Simulation summary

According to LAK on r2SCAN geometries, an O atom (bonded to 1 In, 1 Ga and 1 Zn; 3.62 Å from the defect) at an O vacancy holding one H (charge -1; as H on metal; the missing O was bonded to 2 In and 1 Ga; nearest metals In at 1.9 Å, In at 2.5 Å, Ga at 3.1 Å, Ga at 3.7 Å and Ga at 3.8 Å) in non-crystalline InGaZnO₄ (remark: such values missed their lab check; a learned potential made the glass; it may ionize in a larger cell; metals trap two of the electrons, and in HSE06 such forms are almost never as stable as charge +1) has a C_Q (e²qQ/h) of ¹⁷O of 5.25 MHz.